| formula | system | theory | remark | result |
|---|---|---|---|---|
| Ti(HBr)NBr3 adsorbed on the N/Ti-terminated TiN(100) surface | - | rev-vdW-DF2 | - | q_Bader(ads) -1.24 e; work function shift on adsorption at 1 adsorbate per 1.07 nm² 1.17 eV; highest harmonic vibrational frequency of the adsorbate 2426 1/cm |
| amorphous InGaZnO4 | O atom (bonded to 3 In and 1 Ga; 3.47 Å from the defect) at interstitial H (charge +1; as a hydroxyl; nearest metals Ga at 2.3 Å, In at 2.6 Å, Ga at 2.6 Å, Zn at 2.7 Å and Ga at 2.9 Å) | DFT-r2SCAN | not checked against measurements; a learned potential made the glass; without the cell's charged background, about 0.2 eV higher per unit of positive charge; with the core hole its sign may differ | ΔEB(O 1s, initial state) with respect to the pristine-film O average -0.08 eV; initial-state O 1s core-level shift (CLS) from the same atom's binding energy in the pristine structure 0.06 eV |
| reaction SiHF2-SiH3 + HF2⁻ (Si-Si cleavage, aqueous, Si cluster model) | 1 M etchant, 3 more waters treated explicitly, associative channel | ωB97M-V/SMD//B3LYP-D4 | this method missed its lab check | electronic energy of the third intermediate relative to the separated reactants (with the bond broken and a new group on the center) -39.4 kJ/mol; electronic energy of the fourth transition state relative to the separated reactants (2 H transfers) -36.5 kJ/mol; Eel(product complex) − Eel(separated reactants) -200.2 kJ mol⁻¹ |
| aqueous-phase ligand substitution [Co(H2O)6]²⁺ + C2H3O3⁻ → [Co(C2H3O3)(H2O)4]⁺ + 2 H2O | ligand, in any protonation state: glycolate | PBE0-D3(BJ)/SMD//B3LYP-D4 with no outer waters | the same calculation in ωB97M-V/SMD missed its lab check; the method's mean absolute error on like measurements is 8.8 log units | log K for binding at 25 °C 5.9 |
| surface reaction NiCl2* + SiH3* ⟶ NiCl* + SiH3Cl* on the Ni/Si-terminated NiSi(111) slab | - | harmonic transition-state theory on RPBE//rev-vdW-DF2 | a lower minimum lies just before the saddle; further bonds break past the saddle | log10 of the forward rate coefficient in s⁻¹ per surface site at 200 °C, for unit coverages of the reactants 7.6; log10 of the forward rate coefficient in s⁻¹ per surface site at 300 °C, for unit coverages of the reactants 8.3; log10 of the forward rate coefficient in s⁻¹ per surface site at 400 °C, for unit coverages of the reactants 8.9 |
| amorphous In-Zn mixed oxide with a molar In-to-Zn ratio of 1:3 | Zn atom (bonded to 4 O; 3.30 Å from the defect) at interstitial H (charge -1; as a hydroxyl; nearest metals Zn at 2.4 Å, Zn at 2.5 Å, Zn at 2.6 Å, Zn at 2.6 Å and Zn at 2.7 Å) | DFT-r2SCAN | such values missed their lab check; a learned potential made the glass; it may ionize in a larger cell; metals trap two of the electrons, and in HSE06 such forms are almost never as stable as charge +1 | C_Q(⁶⁷Zn) 21.1 MHz; electric-field-gradient (EFG) asymmetry η 0.29 |
| decomposition of surface-bound Cu(CH3C(O)CHC(CH2)O) to adsorbed Cu and adsorbed CH3C(O)CHC(CH2)O on copper (111) | - | harmonic transition-state theory on optB88-vdW//rev-vdW-DF2 | the same calculation in rev-vdW-DF2 missed its lab check on barriers | base-10 logarithm of the forward reaction rate constant in s⁻¹ at 200 °C 6.6; base-10 logarithm of the forward reaction rate constant in s⁻¹ at 300 °C 7.7; base-10 logarithm of the forward reaction rate constant in s⁻¹ at 400 °C 8.4; log10 of the reverse rate constant in s⁻¹ at 300 °C, per site at unit coverages 11.5 |
| gas-phase dissociative ionization e⁻ + HfMeCl → HfCl⁺ + CH3 + 2 e⁻ | - | r2SCAN-D4//ωB97X-D3(BJ) | not checked against measurements | reaction threshold energy from thermochemistry at 0 K 9.92 eV |